First-principles data

Formula; Space group; Theory; Result
NaAgNpBr6; P-31c; r2SCAN+U; "NN Np–Br separation 2.78 Å; NN Ag–Br separation 2.89 Å; NN Na–Br separation 2.94 Å"
RhPd6Cu; P4/mmm; r2SCAN; "NN Pd–Cu separation 2.72 Å; dNN(Pd–Pd) 2.72 Å; NN Rh–Pd separation 2.74 Å"